Calculated properties

According to r²SCAN, tetragonal Ba₂RhAu₃In₄ (P4̄m2) has an imaginary part of the dielectric constant due to interband transitions at 3 eV of 6.3 and an imaginary part of the dielectric constant due to interband transitions at 5 eV of 5.6.